Simulation summary

With r2SCAN+rVV10, we obtain for an inhibitor layer of pyrrole (bound by pyrrole + OH* → C4H4N* + H2O) on OH-terminated amorphous SiO2 (4.1 OH nm⁻²) (grafting density 0.7 molecules/nm², 1.45 nm² simulation cell) (remark: one patch of a glass that a learned potential made; the slab has a lower form; this layer may not form) a mean d_N-Si at the adsorbate-surface interface of 1.73 Å, a Bader charge of the largest adsorbed moiety of a molecule, averaged over the molecules of -0.79 e and a change in the cell's dipole moment from the uninhibited surface (positive if its positive end points outward) of -0.18 e Å.

Calculations on a full inhibitor layer of imidazole (bound by imidazole → C3H3N2* + H*, opening a bond of the surface) on a-Si3N4 surface bearing 4.3 NH2 groups and 4.3 NH groups per nm² (grafting density 1.7 molecules/nm², 1.16 nm² simulation cell) with r2SCAN+rVV10 (remark: one more molecule would fit; one patch of a glass that a learned potential made; sensitive to the site; the slab has a lower form; this layer may not form) yield a mean d_N-Si at the adsorbate-surface interface of 1.77 Å, a Bader charge of the largest adsorbed moiety of a molecule, averaged over the molecules of -0.84 e and a change in the cell's dipole moment from the uninhibited surface (positive if its positive end points outward) of -0.77 e Å.

With r2SCAN+rVV10, we obtain for an inhibitor layer of aniline (bound by aniline → C6H6N* + H*, opening a bond of the surface) on 2×1 reconstruction of the Si0.5Ge0.5 (100) surface terminated with one hydrogen per dimerized atom (grafting density 0.8 molecules/nm², 1.22 nm² simulation cell) (remark: this layer may not form) a mean d_N-Si at the adsorbate-surface interface of 1.74 Å, a Bader charge of the largest adsorbed moiety of a molecule, averaged over the molecules of -0.79 e and a change in the cell's dipole moment from the uninhibited surface (positive if its positive end points outward) of 0.04 e Å.

Calculations on an inhibitor layer of aniline (bound by aniline + Cl* → C6H6N* + HCl) on Si(100)-(2×1), with one Cl on each dimer atom (1.18 nm² cell, 0.8 molecules per nm²) with r2SCAN+rVV10 (remark: this layer may not form) yield a mean d_N-Si at the adsorbate-surface interface of 1.72 Å, a Bader charge of the largest adsorbed moiety of a molecule, averaged over the molecules of -0.76 e and a change in the cell's dipole moment from the uninhibited surface (positive if its positive end points outward) of 0.19 e Å.